{"formula": "hydrogenated amorphous silicon carbonitride (a-SiCN:H, 39 at.% H, Si36N22C28H54 cell)", "case": "reaction Si-CH3 + HCl → Si-Cl + CH4 of one molecule with one Si-CH3 bond, lowest identified by screening such bonds", "xc": "r2SCAN on r2SCAN+rVV10 geometries", "remark": "barely checked against measurements; the glass is a bond-switching model; probably about 0.2 eV too low, to judge by coupled cluster on molecules; a higher saddle may lie on the way", "energy of the activated complex relative to the free gas and the bare glass [eV]": 0.84}
{"formula": "clean Ru(0001)", "case": "reaction [C4H9S]* + Ru(EtCp)(NC4H4) → EtCp* + [C4H9S]Ru(NC4H4) (Ru(EtCp)(NC4H4) = (ethylcyclopentadienyl)(pyrrolyl)ruthenium) at a full inhibitor layer of butanethiol (bound by BuSH → C4H9S* + ½ H2; 5.7 per nm²), less one molecule per cell,, slab cell with a surface area of 1.57 nm²", "xc": "r2SCAN+rVV10", "remark": "not checked against measurements; an inhibitor lifts off the surface, over an unknown barrier; includes a rearrangement of the surface; the top may be a constrained point on the way into the layer", "ΔE‡ relative to the separated reactants [eV]": 2.56}
{"formula": "amorphous HfO2 with 6.7 OH per nm²", "case": "reaction O-[C5H13O2Si]* + Hf(NMe2)4 → O-Hf(NMe2)3* + [C5H13O2Si]NMe2* (Hf(NMe2)4 = tetrakis(dimethylamido)hafnium) at a full inhibitor layer of trimethoxy(propyl)silane (bound by Si(nPr)(OMe)3 + H* → SiC5H13O2* + CH4O; 2.5 per nm²), 1.19 nm² cell", "xc": "optB88-vdW//r2SCAN+rVV10", "remark": "not checked against measurements; from a constrained structure, not a true saddle; one patch of a glass that a learned potential made", "ΔE‡ relative to the separated reactants [eV]": 2.44, "ΔE‡ (from the adsorbed state) [eV]": 3.36}
{"formula": "bare Cu(111)", "case": "reaction [C6H5S]* + HfCp(NMe2)3 → NMe2* + [C6H5S]Hf(C5H5)(NMe2)2 (HfCp(NMe2)3 = (cyclopentadienyl)tris(dimethylamido)hafnium) at a full inhibitor layer of benzenethiol (bound by PhSH → C6H5S* + ½ H2; 5.4 per nm²), 1.48 nm² cell", "xc": "rev-vdW-DF2//r2SCAN+rVV10", "remark": "not checked against measurements; a surface atom is drawn up, over an unknown barrier; an inhibitor lifts off the surface, over an unknown barrier; from a constrained structure, not a true saddle", "ΔE‡ relative to the separated reactants [eV]": 0.98, "ΔE‡ (from the adsorbed state) [eV]": 1.59}